Simulation summary

crystal  space group  functional  result
Mn₆NdSi₅Ge  #183  DFT-PBE  theoretical energy gap 0.00 eV
AlNaCs₂H₆  #225  DFT (LDA)  atomic volume 14.3 Å³/atom